DFT results

[r2SCAN meta-GGA] Mg₂Sb [Fm3̄m, No. 225]: N(E) within ~0.2 eV of E_F = 0.656 states/eV per atom, average band velocity magnitude at E_F = 7.851 10⁵ m/s
[DFT (PBE)] Ru7Co [Pmmm], +2.4% biaxial strain in the (001) plane, other dimensions held: N(E) within ~0.2 eV of E_F = 1.285 states/eV per atom, spin polarisation in the vicinity of the Fermi level = -8.53 %, largest atomic spin magnetic moment = 1.313 μ_B, energy difference ΔE with respect to the unstrained lattice = 30.55 meV/atom, mean in-plane stress (negative in compression) = 14.64 GPa
[LDA+SOC] ZrSi [Fm-3m]: N(E) within ~0.2 eV of E_F = 0.249 states/eV per atom, average band velocity magnitude at E_F = 4.082 10⁵ m/s
[r2SCAN meta-GGA] Hf₂Zr₃N₅ [R3̄m, No. 166], +3% biaxial strain in the (0001) plane: N(E) within ~0.2 eV of E_F = 0.317 states/eV per atom
[DFT (PBEsol)] Cr₃Ir [Pm3̄n, No. 223], +1.6% uniaxial strain along [110]: N(E) within ~0.2 eV of E_F = 1.494 states/eV per atom, energy difference ΔE with respect to the unstrained lattice = 2.617 meV/atom, uniaxial normal stress (compression negative) = 4.335 GPa
[DFT-LDA] GeInSbS₄ [I4̄m2, No. 119]: N(E) within ~0.2 eV of E_F = 0.152 states/eV per atom
[DFT (PBE)] CuGeAs [F-43m]: N(E) within ~0.2 eV of E_F = 0.240 states/eV per atom, average band velocity magnitude at E_F = 5.135 10⁵ m/s, VRH shear modulus G = 18.98 GPa, Young's modulus (Voigt–Reuss–Hill average) = 52.87 GPa, C11 = 121.1 GPa, C12 = 63.08 GPa
[revPBE] Pb₃C₂Ge [I4̄m2, No. 119] (remark: doubtful): N(E) within ~0.2 eV of E_F = 0.467 states/eV per atom
[DFT (PBE)] Mn₂SeTe [P6̄m2, No. 187] (remark: doubtful): N(E) within ~0.2 eV of E_F = 0.089 states/eV per atom
[DFT-LDA] Cd₄S₂SeTe [P4mm, No. 99]: N(E) within ~0.2 eV of E_F = 0.129 states/eV per atom
[LDA (VWN)] MgCNi3 [Pm-3m]: N(E) within ~0.2 eV of E_F = 0.868 states/eV per atom
[DFT (PBE)] HfZrCN [R3m, No. 160], +1.5% biaxial strain in the (0001) plane: N(E) within ~0.2 eV of E_F = 0.237 states/eV per atom, average band velocity magnitude at E_F = 8.580 10⁵ m/s
[PBE+D3(BJ)] As₃Se₂S [P3̄m1, No. 164], at 15 GPa: N(E) within ~0.2 eV of E_F = 0.439 states/eV per atom
[r2SCAN meta-GGA] perovskite SrVO₃, +1% biaxial strain in the (111) plane (remark: doubtful: the average over energy may be far from the value at the Fermi level itself, and can even change the other way): N(E) within ~0.2 eV of E_F = 0.283 states/eV per atom, spin polarisation in the vicinity of the Fermi level = 91.50 %
[PW91] zirconium carbosulfide MAX phase [P6₃/mmc, No. 194], +2.4% biaxial strain in the (11-20) plane: N(E) within ~0.2 eV of E_F = 0.209 states/eV per atom
[DFT (PBEsol)] CoPt₃Si₄ [Pm, No. 6], +1.5% biaxial strain in the (001) plane, other dimensions held: N(E) within ~0.2 eV of E_F = 0.275 states/eV per atom, energy difference ΔE with respect to the unstrained lattice = 8.864 meV/atom, mean in-plane stress (negative in compression) = 6.549 GPa